amorphous InGaZnO4 of low density (5.53 g/cm³), Ga atom (bonded to 4 O at 1.83 to 1.88 Å), defect-free, quenched sample 4 by LAK on r2SCAN geometries (remark: such values missed their lab check; a learned potential made the glass) → quadrupole coupling C_Q of ⁷¹Ga 10.0 MHz